Calculated properties

compound  symmetry  functional  formation energy [eV/atom]
CaScAg2Ge2  P-3m1  GGA-PBEsol  -0.52